DFT results

Compound	Symmetry	Method	Result
Y3CuGa2Al3	P-62m	PBEsol	lowest optical phonon at the zone centre (negative if imaginary) 117.1 cm⁻¹; resistivity from phonons at 300 K (in the basal plane) 40.69 μΩ cm; resistivity from phonons at 300 K (along c) 55.74 μΩ cm; electron-phonon coupling constant λ 0.440; electrons' mean free path at 300 K 4.743 nm
NbFe2In	Fm-3m	PBEsol	lowest optical phonon at the zone centre (negative if imaginary) 190.9 cm⁻¹